First-principles data

Crystal & Space group & System & Theory & Result \\
\hline
orthorhombic SnNiCuAg & Pmn2$_{1}$ & (100) face, 8.9 Å film & DFT (PBE) & average distance from each atom to its closest neighbor 2.636 angstrom; film thickness (nucleus to nucleus) 7.458 angstrom; shortest nearest-neighbor distance 2.590 angstrom \\
monoclinic WNbSi$_{4}$ & C2/m & (100) face, 8.0 Å film & DFT (PBE) & average distance from each atom to its closest neighbor 2.568 angstrom; film thickness (nucleus to nucleus) 6.434 angstrom; shortest nearest-neighbor distance 2.547 angstrom \\
TiSi & - & film, in (010) orientation,, about 13 Å thick, with Ta for the outermost Ti & DFT (PBE) & average distance from each atom to its closest neighbor 2.634 angstrom; z$_{max}$ − z$_{min}$ of the atomic positions 10.74 angstrom; nearest-neighbor distance between a substituted site and the rest of the film 2.634 angstrom \\
hexagonal GaSe & P$\bar{6}$m2 & ultrathin sheet, 4 layers & PBE+D3(BJ) & average distance from each atom to its closest neighbor 2.468 angstrom; z$_{max}$ − z$_{min}$ of the atomic positions 28.64 angstrom; average layer-to-layer distance 7.939 angstrom \\
SiO$_{2}$ & - & film, in (0001) orientation,, about 9 Å thick, with S for the outermost O & DFT (PBEsol) & average distance from each atom to its closest neighbor 1.662 angstrom; z$_{max}$ − z$_{min}$ of the atomic positions 9.656 angstrom; nearest-neighbor distance between a substituted site and the rest of the film 1.937 angstrom \\
tetragonal AlLaGe & I4$_{1}$md & (110) face, 4.5 Å film & DFT-LDA & average distance from each atom to its closest neighbor 2.648 angstrom; film thickness (nucleus to nucleus) 3.130 angstrom; shortest nearest-neighbor distance 2.445 angstrom \\
monoclinic MoAs$_{2}$ & C2/m & (100) face, 4.0 Å film & DFT (PBEsol) & average distance from each atom to its closest neighbor 2.529 angstrom; film thickness (nucleus to nucleus) 2.152 angstrom; shortest nearest-neighbor distance 2.525 angstrom \\
NiCu4 & R-3m & (10-11) surface, 4.3 Å film & DFT (PBEsol) & average distance from each atom to its closest neighbor 2.407 angstrom; film thickness (nucleus to nucleus) 3.446 angstrom; shortest nearest-neighbor distance 2.349 angstrom \\
orthorhombic MoGeSi & Fdd2 & (010) face, 11.0 Å film & r2SCAN meta-GGA & average distance from each atom to its closest neighbor 2.497 angstrom; film thickness (nucleus to nucleus) 9.220 angstrom; shortest nearest-neighbor distance 2.417 angstrom \\
CdHg4Te5 & I-4m2 & (100) surface, 4.7 Å film & DFT (PBE) & average distance from each atom to its closest neighbor 2.793 angstrom; film thickness (nucleus to nucleus) 2.925 angstrom; shortest nearest-neighbor distance 2.790 angstrom \\
rhombohedral ZnSiPAs & R3m & (11$\bar{2}$0) face, 7.8 Å film & DFT (PBE) & average distance from each atom to its closest neighbor 2.321 angstrom; film thickness (nucleus to nucleus) 6.829 angstrom; shortest nearest-neighbor distance 2.248 angstrom \\
chalcopyrite ZnSiP$_{2}$ & - & (110) face, 13.4 Å film & DFT (PBE) & average distance from each atom to its closest neighbor 2.272 angstrom; film thickness (nucleus to nucleus) 12.26 angstrom; shortest nearest-neighbor distance 2.152 angstrom \\